DFT results

compound & system & functional & remark & energetically favoured defect charge q throughout the energy gap of single-layer WSe2 [e] \\
\hline
interstitial O near the interface of amorphous HfO2 on monolayer WSe2 & 0.2 Å into the monolayer WSe2 from interface 1, bonded to 1 Hf + 1 Se at charge 0, bonded to 3 Hf at charge -2 & HSE06+D3(BJ) & one site in one model; shallow levels aren't counted; the defect moves or rebonds away from this site; its depth differs with its charge & -2 \\